crystal	case	functional	remark	segregation-induced change in GB specific resistance [fΩ m²]	area-normalized resistance [fΩ m²]	mean electron reflection probability [%]	area-normalized Landauer conductance [×10¹⁵ S/m²]
Ta at the Σ5 (310)[001] symmetric tilt grain boundary in bcc Mo	substituting for Mo, 6.37 solute atoms per nm²	PBEsol + Landauer transport	the same calculation in r2SCAN missed its lab check on pure metals' clean boundaries; the solute hardly binds there; the solute's site lies off the boundary plane; may not be converged	0.182	0.820	50.9	0.6207
O at the Σ7 (21-30)[0001] symmetric tilt grain boundary in hcp Ru	interstitial, 1.64 solute atoms per nm²	LAK + Landauer transport	the same calculation in r2SCAN missed its lab check on pure metals' clean boundaries; may not be converged	0.127	0.707	51.0	0.7210
Zn at the symmetric Σ11 (113)[1-10] tilt GB in face-centered cubic Cu	substitutional solute on the Cu site, 4.72 atoms nm⁻²	PBEsol + Landauer transport	the same calculation in r2SCAN missed its lab check on pure metals' clean boundaries; may not be converged	0.0298	0.0949	9.74	1.026
P substituting for Al at the Σ3 (111)[1-10] symmetric tilt grain boundary in CsCl-type NiAl	7.04 at/nm² of solute	r²SCAN + Landauer transport	this method missed its lab check on pure metals' clean boundaries; may not be converged	0.803	1.50	61.9	0.4118
Mg at the Σ5 (210)[001] symmetric tilt grain boundary in fcc Rh	substituting for Rh, 1.24 solute atoms per nm²	r²SCAN + Landauer transport	this method missed its lab check on pure metals' clean boundaries; may not be converged	0.065	0.373	46.8	1.254